First-principles data

Formula & System & Theory & Remark & Shortest bond from adsorbate Cl to surface Zr [Å] & Shortest bond from adsorbate Si to surface O [Å] & Largest Δd(Si-Cl) on adsorption [Å] \\
\hline
SiCl4 adsorbed on bare monoclinic ZrO2(001) & coverage 0.93 per nm², intact & r2SCAN+rVV10 & the surface is metastable, as it has a lower form; at best metastable, as a reacted form is lower in r2SCAN+rVV10 & 2.56 & 1.68 & 0.294 \\